r2SCAN predicts that a Ga atom (bonded to 5 O; 3.11 Å from the defect) at an O vacancy (charge +2; the missing O was bonded to 3 In and 1 Zn; nearest metals In at 2.2 Å, In at 2.3 Å, In at 2.6 Å, Zn at 2.7 Å and Ga at 3.1 Å) in amorphous InGaZnO4 (cooled at 3 K/ps) (remark: such values missed their lab check; a learned potential made the glass) has a ⁷¹Ga NMR quadrupolar coupling parameter C_Q of 20.3 MHz and an electric-field-gradient (EFG) asymmetry η of 0.16.